Calculated properties

Within HSE06 on r2SCAN geometries, an O atom (bonded to 2 In and 1 Ga; 3.73 Å from the defect) at interstitial H (charge +1; as a hydroxyl; nearest metals In at 2.5 Å, Zn at 2.5 Å, Zn at 2.7 Å, Zn at 2.7 Å and In at 2.7 Å) in amorphous InGaZnO4 quenched at 270 K/ps (remark: such values missed their lab check; a learned potential made the glass) is found to have a quadrupole coupling C_Q of ¹⁷O of 6.22 MHz.